{"compound": "Rh₃CoTe₄Br₄", "space_group": "R3m, rhombohedral", "method": "HSE", "remark": "doubtful: it includes the strain energy of another functional's geometry", "energy of mixing from CoTeBr and RhTeBr in the R3m structure [meV/atom]": 2.574}
{"compound": "RhCoTe₂Br₂", "space_group": "Pm, monoclinic", "method": "HSE", "remark": "doubtful: it includes the strain energy of another functional's geometry", "energy of mixing from CoTeBr and RhTeBr in the R3m structure [meV/atom]": 4.185}